Calculated properties

formula  symmetry  method  magnetic moment [μ_B/atom]  observed
cubic ordered Mg0.75Zn0.25Te  P-43m  r²SCAN+rVV10  0.0  -
LiSrAlN2  P21/c  r2SCAN  0.0  -
rhombohedral Sr5Pt2CuAgSb4Cl2  R3m  r²SCAN+rVV10  0.0  -
triclinic Lu4AuTa11O36  P-1  r2SCAN  0.0  -
Hf3NbO  Pm-3m  r2SCAN  0.0  -
cubic KF  Fm-3m  r2SCAN  0.0  -
orthorhombic TaNbIr  Cmmm  r2SCAN  0.0  -
orthorhombic Th3TiN4  Pmmm  r2SCAN  0.0  -
RbMg2BiTe  Pnma  r²SCAN+rVV10  0.0  -
rhombohedral ordered Ga0.2Al0.8N  R3m  r²SCAN+rVV10  0.0  -
orthorhombic ordered Hf0.5Ti0.5NbC2  Cmmm  r2SCAN  0.0  -
triclinic Ti15Sn4TcO40  P-1  r2SCAN  0.0  -
monoclinic CsAgZrSeS2  P21/m  r2SCAN  0.0  -
rhombohedral MgFe2O4  R-3m  r²SCAN+U+rVV10  0.0  MgFe2O4 (spinel, Fd-3m): saturation moment per atom 0.157 μB (extrapolated to 0 K)
monoclinic LiCu3BeSi2SeS6  Cc  HSE06  0.0  -
cubic LiAu  Fm-3m  r2SCAN  0.0  -
orthorhombic ordered MgW0.5Mo0.5N2  Pmmn  r2SCAN  0.0  -
tetragonal Na14Li  P42/mnm  r2SCAN  0.0  -
Bi12MnGa11O48  Cmmm  HSE06  0.1  -
triclinic Bi7O8(SO4)3  P1  r2SCAN  0.0  -
Pt3Ag2P  P4332  PBEsol  0.0  -
monoclinic RuOs3P8  P2/m  r2SCAN  0.0  -
tetragonal Ni2Rh3Hg2Zn3Al  I4mm  r2SCAN  0.0  -
monoclinic ordered Mg0.5Zn0.5As  P21/c  r²SCAN+rVV10  0.0  -